When UNi6Ge6 (P6/mmm) is calculated with SevenNet-l3i5 (machine-learned potential), the formation energy is -0.29 eV per atom.